niobium disilicide (P6222), Si-site Ir
functional: PBEsol on r2SCAN geometries
remark: not checked against measurements
defect formation energy of dissolved Ir, chemical potentials fixed by bulk Ir and bulk Si: 1.53 eV

bixbyite diindium trioxide, F at an interstitial site adjacent to In-site Hf, charge +1, spin 1/2, on the In site with 6 O at a mean 2.19 Å, about C1 symmetry, nucleus: Hf with 1 F at 2.07 Å and 6 O at 2.07 to 2.17 Å, part of the defect, 2.12 Å from the atom with the most spin
functional: r2SCAN on HSE06 geometries
remark: a lower, rearranged state exists
atomic spin population (Voronoi partitioning): -0.011 electrons

hydroxylated MgO(111), with 13.1 bridging OH per nm², surface O atom (bonded to 2 H and 3 Mg; donating an H bond to Br, donating 2 H bonds to O; 0.2 Å above the adsorbate-free surface's top heavy atom) beside reacted HBr (split into Br (with no bond to the surface) and H (on O)), coverage 1.09 per nm²
functional: r2SCAN on r2SCAN+rVV10 geometries
remark: other products may be lower
ground-state Bader charge of O: -1.45 e
final-state partial charge on O from Bader analysis, including the charge of the core hole: -0.92 e

interstitial F in a stack of monoclinic ZrO2(010) between TiN(001) electrodes with 5.5 more O per nm², 2.4 Å inside the electrode from interface 1, 9.2×10¹³ per cm²
functional: HSE06 hybrid DFT
remark: one site in one model; the defect moves or rebonds away from this site
Q_Bader(F): -0.88 e